First-principles data

Calculations on LaV2Al20 (Fd-3m) with PBE0 yield a net spin moment of 0.02 μB/atom. With optB86b-vdW, we obtain for FeAl2O4 (Fd-3m) (remark: in its own antiferromagnetic order) a net spin moment of 0.00 μB/atom.